{"compound": "(110)-oriented MgZr₃Ti₂ surface", "space_group": "P4/mmm", "system": "film 8.5 angstroms in thickness", "method": "DFT (PBEsol)", "electronic DOS in a window of about ±0.2 eV centered on the Fermi energy [states/eV per atom]": 1.446}
{"compound": "CdHg₃ZnS₅", "space_group": "Cm", "system": "neutral S monovacancy (V_S) (site 3 of 5), supercell size: 30 atoms, reference: pure elements", "method": "r2SCAN meta-GGA", "ΔEf [eV]": 1.41}
{"compound": "Ta₂NbWC₄", "space_group": "R3m", "method": "PET-OMAD-S (machine-learned potential)", "bulk modulus B0 [GPa]": 310}
{"compound": "VTaC2", "system": "(100) film, about 13 Å thick, with Nb for the outermost V", "method": "HSE06 hybrid DFT", "calculated bandgap [eV]": 0.00}
{"compound": "(112̄0)-oriented Ba₂H₃I surface", "space_group": "P3̄m1", "system": "film 11.1 angstroms in thickness", "method": "HSE06 hybrid DFT", "calculated bandgap [eV]": 3.28}
{"compound": "Ce4S5O3", "space_group": "P-43m", "method": "DFT (PBEsol)", "remark": "doubtful", "electron effective mass m* [mₑ]": 3.84}
{"compound": "HfGe₅N₈", "space_group": "R3̄m", "system": "neutral N monovacancy (V_N) (next to 4 Ge), supercell size: 28 atoms, reference: pure elements", "method": "PET-MAD-S 1.6 (machine-learned potential)", "ΔEf [eV]": 2.73}
{"compound": "SrLa₂S₂F₄", "space_group": "I4/mmm", "method": "DFT (PBEsol)", "electron effective mass m* [mₑ]": 0.54}
{"compound": "Ti₆RuCu₅", "space_group": "Cm", "system": "neutral Ti monovacancy (V_Ti) (site 3 of 4), supercell size: 36 atoms, reference: pure elements", "method": "HSE06 hybrid DFT", "remark": "doubtful: it includes the strain energy of another functional's geometry", "ΔEf [eV]": 3.18}
{"compound": "AgMnTiS₄", "space_group": "Imma", "system": "substitutional Pb impurity at the Ag site (Pb_Ag), 1 out of 4", "method": "vdW-DF2", "electronic DOS in a window of about ±0.4 eV centered on the Fermi energy [states/eV per atom]": 0.562, "net magnetic moment of the simulation cell (spin only) [μB]": 0.015, "maximum spin magnetic moment on a single atom [μB]": 3.321}
{"compound": "SrPd4Bi2", "space_group": "I4/mcm", "method": "PET-OMat-S (machine-learned potential)", "E_form [eV atom⁻¹]": -0.49}
{"compound": "InGa₅Sb₆", "space_group": "P2", "system": "substitutional Sn impurity at the Ga site (Sn_Ga) (site 2 of 3), 1 out of 10", "method": "HSE06 hybrid DFT", "remark": "doubtful: it includes the strain energy of another functional's geometry", "substitution energy [eV]": 1.22}
{"compound": "(010)-oriented BeZnS₂ surface", "space_group": "Pmc2₁", "system": "film 6.3 angstroms in thickness", "method": "HSE06 hybrid DFT", "nearest-neighbor distance averaged over all atoms [Å]": 2.154, "separation of the film's two opposite outermost atomic planes [Å]": 4.306, "smallest interatomic separation [Å]": 2.121}
{"compound": "(112̄0)-oriented CaZnAsH surface", "space_group": "R3̄m", "system": "film 8.2 angstroms in thickness", "method": "r2SCAN meta-GGA", "ionization potential (IP) [eV]": 4.29}
{"compound": "(101̄1)-oriented Ti₇Co₆ surface", "space_group": "R3̄m", "system": "film 8.3 angstroms in thickness", "method": "r2SCAN meta-GGA", "surface formation energy [J/m²]": 2.72}
{"compound": "(101̄1)-oriented Ir₃Cu₂ surface", "space_group": "R3̄m", "system": "film 9.2 angstroms in thickness", "method": "r2SCAN meta-GGA", "surface formation energy [J/m²]": 2.60}
{"compound": "Hf₄Co₇Ge₆", "space_group": "Im3̄m", "system": "substitutional La impurity at the Hf site (La_Hf), 1 out of 8", "method": "PET-OMat-S (machine-learned potential)", "substitution energy [eV]": 1.31}
{"compound": "AgNCO", "space_group": "Cmcm", "system": "neutral N monovacancy (V_N), 32 atoms/cell", "method": "r²SCAN+D3(BJ)", "net magnetic moment of the simulation cell (spin only) [μB]": 1, "maximum spin magnetic moment on a single atom [μB]": 0.143}
{"compound": "Ta₂CN", "space_group": "Cmc2₁", "method": "rev-vdW-DF2", "electronic DOS in a window of about ±0.2 eV centered on the Fermi energy [states/eV per atom]": 0.518}
{"compound": "TiMo4", "space_group": "R-3m", "system": "(0001) surface, 13.6 Å film", "method": "r2SCAN meta-GGA", "surface formation energy [J/m²]": 2.97}
{"compound": "Sr₂ZnTe₂F₂", "space_group": "P4̄m2", "system": "substitutional Cl impurity at the F site (Cl_F) (site 2 of 2), 1 out of 8", "method": "HSE06 hybrid DFT", "remark": "doubtful: it includes the strain energy of another functional's geometry", "substitution energy [eV]": 2.97}
{"compound": "Ga2SnI6", "space_group": "R3", "system": "sheet, 1 layer", "method": "HISS", "calculated Eg^dir [eV]": 3.439, "hole effective mass (harmonic mean over directions) [mₑ]": 2.188}
{"compound": "(101̄0)-oriented HfPtGe surface", "space_group": "P6̄2m", "system": "film 11.6 angstroms in thickness", "method": "r2SCAN meta-GGA", "surface formation energy [J/m²]": 2.22}
{"compound": "SrH4N2", "space_group": "Fddd", "system": "Sc substituting for Sr, 1 in 4", "method": "HSE06 hybrid DFT", "remark": "doubtful", "net magnetic moment of the simulation cell (spin only) [μB]": 0.500, "maximum spin magnetic moment on a single atom [μB]": 0.025}
{"compound": "Fe₁₃Co₃", "space_group": "P4/mmm", "system": "neutral Co monovacancy (V_Co) (site 1 of 3), 32 atoms/cell", "method": "r2SCAN meta-GGA", "electronic DOS in a window of about ±0.4 eV centered on the Fermi energy [states/eV per atom]": 0.604, "spin polarization near the Fermi level [%]": -53.77, "net magnetic moment of the simulation cell (spin only) [μB]": 78.15, "maximum spin magnetic moment on a single atom [μB]": 2.922}
{"compound": "Pb2SnS3", "space_group": "Pmmn", "system": "(010) surface, 18.6 Å film", "method": "r2SCAN meta-GGA", "ionization potential (IP) [eV]": 4.28}
{"compound": "AcZnAsO", "space_group": "P4/nmm", "method": "HSEsol", "calculated Eg^dir [eV]": 1.086}
{"compound": "RbMg₄Bi₃", "space_group": "P4/mmm", "system": "substitutional Ba impurity at the Rb site (Ba_Rb), 1 out of 4", "method": "r²SCAN+D3(BJ)-ATM", "calculated largest eigenvalue gap in the neighborhood of the Fermi level [eV]": 0.633, "calculated occupied-unoccupied gap [eV]": 0.000}
{"compound": "Pd₂AsSe", "space_group": "P2₁/c", "system": "neutral native Se interstitial (Seᵢ), 32 atoms/cell", "method": "optB88-vdW", "electronic DOS in a window of about ±0.4 eV centered on the Fermi energy [states/eV per atom]": 0.468}
{"compound": "wolframite-type FeVO4", "space_group": "P2/c", "system": "neutral Fe vacancy, 24-atom cell", "method": "DFT (PBEsol)", "remark": "not the ground state; doubtful: the cell isn't fully relaxed", "calculated occupied-unoccupied gap [eV]": 0.000}
{"compound": "(001)-oriented Mg₄VO₅ surface", "space_group": "I4/m", "system": "film 6.4 angstroms in thickness", "method": "r²SCAN+D3(BJ)-ATM", "remark": "not the ground state", "surface formation energy [J/m²]": 1.34}
{"compound": "(112̄0)-oriented Cd₄S₃Te surface", "space_group": "R3m", "system": "film 8.5 angstroms in thickness", "method": "HISS+SOC", "ionization potential (IP) [eV]": 6.23}